First-principles data

water-solvated [RuO3(C2H5NO2)(H2O)] complex, trigonal bipyramidal, triplet, ligand bound by 1 amine N, protonated at carboxyl O; ligand, in any protonation state: glycinate by B3LYP-D4/C-PCM with no outer waters -> distance from the Ru center to the coordinated amine nitrogen 2.088 Å, length of the terminal Ru–oxo bond 1.743 Å, ruthenium–water bond length 2.183 Å